Formula; Symmetry; System; lab value; Method; Remark; Result
Ba3MnO4; No. 167; -; -; PBEsol; -; net magnetization 0.38 μB/atom
SrCuIn3; No. 107; -; -; PBEsol; without LO-TO splitting; highest-frequency Γ mode without LO–TO splitting 195 cm^-1
Ga2STe2; No. 44; ε_biax = +1.5% in the (100) plane, all other strains zero; -; HSE06; -; computed band gap 2.36 eV
MoPt2Se5Te; No. 8; uniaxial strain ε = +1.5% along [010]; -; r²SCAN+rVV10; -; "strain energy per atom 1.794 meV/atom; axial stress under uniaxial loading (tensile positive) 1.721 GPa"
FeIrPt6; No. 139; -; -; r2SCAN; -; atomic volume 14.9 Å³/atom
Li4H16As3PC4O12; No. 1; -; -; r²SCAN+D3(BJ); -; maximum first-shell bond length around lithium 2.037 Å
Rb3AgNa2Li2Te4; Fmm2; -; -; HSE06; -; computed band gap 1.72 eV
C10H10FeN4O10; No. 2; under 3 GPa; -; HSE06; -; largest on-site spin moment 3.591 Bohr magnetons
Ca2HgO3; No. 164; -; -; G0W0+BSE; -; ground-state direct-exciton binding energy 0.493 eV
cadmoselite (CdSe); -; uniaxial strain ε = -2.4% along [1-100]; "unstrained CdSe (cadmoselite, P63mc): density 5.6738 g/cm³ (X-ray density); unstrained CdSe (hexagonal, point group 6mm, P63mc): a = 4.3 Å (single crystal)"; HSE06; -; "lattice constant a 4.282 Å; lattice parameter c 7.124 Å; ρ 5.521 g/cm3; average nearest-neighbor distance 2.646 Å; minimum distance from Cd to its nearest neighbors 2.646 Å; maximum first-shell bond length around cadmium 2.662 Å"
Fe2Ru9Cu; No. 123; under biaxial strain of +1.5% in the (001) plane; -; MACE-MPA-0 (machine-learned potential); -; atomic volume 13.5 Å³/atom
CsRhS2; R3m; -; -; PBEsol+SOC; -; directionally averaged hole effective mass (harmonic mean) 1.286 m_0